| Formula | Space group | Method | Remark | Enthalpy of mixing ΔH_mix from the P63mc end members MgTe and CaTe [meV/atom] |
|---|---|---|---|---|
| Ca5MgTe6 | P31m | DFT-r2SCAN | doubtful: the cell and its end members may not have kept one structure | 28.50 |
| CaMg2Te3 | Cmcm | DFT (LDA) | doubtful: it includes the strain energy of another functional's geometry | 48.89 |